- InCuO in P2$_{1}$/m, at p = 1.5 GPa: MS1 mean density of states in a window of roughly ±0.4 eV centred on E$_{F}$ 0.158 states/eV per atom